crystal	space group	theory	calculated Eg [eV]
Pt2GeO6	C2/m, no. 12	LDA+U	1.5